First-principles data

When monoclinic Al2 Rb2 Sb3 (C2/m) is calculated with r2SCAN+rVV10, the Rb RMS displacement per axis at 0 K is 0.055 Å, the Al RMS displacement per axis at 0 K is 0.058 Å and the Sb RMS displacement per axis at 0 K is 0.044 Å.
We ran r2SCAN+U on tetragonal FeTa2O6 (iron(II) tantalate) (P42/mnm) and found that its Fe RMS displacement per axis at 298 K is 0.074 Å, its Ta RMS displacement per axis at 298 K is 0.070 Å and its O RMS displacement per axis at 298 K is 0.077 Å.